Calculated properties

Q: What does rev-vdW-DF2//r²SCAN+rVV10 give for the reaction FeBr* + 2 F* → Fe vacancy + FeF2Br(g) at a top Fe atom (originally bonded to 5 F) on five-coordinate site of FeF3(01-12) (simulation cell with a 1.33 nm² cross-section parallel to the surface) (remark: not checked against measurements; a state may be metastable)?
A: The E_des of the etch product is 3.67 eV.

Task: estimate the ωB97M-V//r²SCAN+rVV10 result for the reaction La(CF3COO)2* + F* → La vacancy + LaF(CF3COO)2(g) at a top La atom (originally bonded to 9 F) on LaF3(0001) slab (simulation cell with a 1.33 nm² cross-section parallel to the surface) (remark: not checked against measurements).
Answer: E_des of the etch product 6.81 eV

Task: estimate the RPBE//r²SCAN+rVV10 result for the reaction Al(CF3COO)2* + F* → Al vacancy + AlF(CF3COO)2(g) at a top Al atom (originally bonded to 6 F) on α-AlF3(01-12) at the hexacoordinated surface site (simulation cell with a 1.92 nm² cross-section parallel to the surface) (remark: not checked against measurements; a state may be metastable).
Answer: E_des of the etch product 2.95 eV

Q: What does HSE06-D3(BJ)//r²SCAN+rVV10 give for the reaction Sc(OCH3)* + 2 F* → Sc vacancy + ScF2(OCH3)(g) at a top Sc atom (originally bonded to 6 F) on ScF3 (100) facet at its site of sixfold coordination (simulation cell with a 1.62 nm² cross-section parallel to the surface) (remark: not checked against measurements; includes a rearrangement of the surface; the vacancy's form may be peculiar to r2SCAN+rVV10)?
A: The E_des of the etch product is 5.13 eV.